With r²SCAN+U, we obtain for MnTiGeO6 [P42nm] an effective density of states in the valence band at 300 K of 3e+19 per cm³, an E(VB) − E(VB−1) in the spin channel of the valence-band maximum of 0.36 eV and a ΔE to VB top of opposite spin of 0.08 eV.

Calculations on C₃₈H₂₄Co₂N₆O₁₀ [P-1, triclinic] with r²SCAN+rVV10 yield an effective density of states in the valence band at 300 K of 1.2e+21 per cm³, an E(VB) − E(VB−1) in the spin channel of the valence-band maximum of 0.02 eV and a ΔE to VB top of opposite spin of 0.15 eV.

Calculations on TlCuUS₃ [Cmcm, orthorhombic] with DFT-r2SCAN yield an effective density of states in the valence band at 300 K of 8.4e+20 per cm³, an E(VB) − E(VB−1) in the spin channel of the valence-band maximum of 0.00 eV and a ΔE to VB top of opposite spin of 0.68 eV.

With r²SCAN+U, we obtain for Ca₃YMn₃O₃(BO₃)₄ [Pm, monoclinic] an effective density of states in the valence band at 300 K of 1.8e+20 per cm³, an E(VB) − E(VB−1) in the spin channel of the valence-band maximum of 0.02 eV and a ΔE to VB top of opposite spin of 1.45 eV.

With DFT-r2SCAN, we obtain for Ho2CuGe4O12 [P-1] an effective density of states in the valence band at 300 K of 2e+20 per cm³, an E(VB) − E(VB−1) in the spin channel of the valence-band maximum of 0.45 eV and a ΔE to VB top of opposite spin of 0.21 eV.

With r²SCAN+rVV10, we obtain for Rb₂NaNp₃S₈ [Pc, monoclinic] an effective density of states in the valence band at 300 K of 2.7e+20 per cm³, an E(VB) − E(VB−1) in the spin channel of the valence-band maximum of 0.00 eV and a ΔE to VB top of opposite spin of 0.76 eV.

With DFT-r2SCAN, we obtain for CeCuOS [P4/nmm] an effective density of states in the valence band at 300 K of 7.6e+20 per cm³, an E(VB) − E(VB−1) in the spin channel of the valence-band maximum of 0.03 eV and a ΔE to VB top of opposite spin of 1.31 eV.

With r²SCAN+U, we obtain for Ca₁₂Co₇FeO₂₄ [P2, monoclinic] an effective density of states in the valence band at 300 K of 2.1e+20 per cm³, an E(VB) − E(VB−1) in the spin channel of the valence-band maximum of 0.03 eV and a ΔE to VB top of opposite spin of 0.05 eV.

Calculations on KMnTeO₆ [P312, trigonal] with DFT-r2SCAN yield an effective density of states in the valence band at 300 K of 7.6e+19 per cm³, an E(VB) − E(VB−1) in the spin channel of the valence-band maximum of 0.36 eV and a ΔE to VB top of opposite spin of 0.58 eV.

With DFT-r2SCAN, we obtain for Cs₂LiFe(CN)₆ [Fm-3m, cubic] an effective density of states in the valence band at 300 K of 3.2e+20 per cm³, an E(VB) − E(VB−1) in the spin channel of the valence-band maximum of 0.01 eV and a ΔE to VB top of opposite spin of 0.60 eV.

With r²SCAN+U, we obtain for TbBiNi₂O₆ [R3, rhombohedral] an effective density of states in the valence band at 300 K of 7.8e+20 per cm³, an E(VB) − E(VB−1) in the spin channel of the valence-band maximum of 0.09 eV and a ΔE to VB top of opposite spin of 0.08 eV.

With r²SCAN+U, we obtain for Cs₃Li₂UCl₉ [P-3m1, trigonal] an effective density of states in the valence band at 300 K of 4e+20 per cm³, an E(VB) − E(VB−1) in the spin channel of the valence-band maximum of 0.06 eV and a ΔE to VB top of opposite spin of 0.65 eV.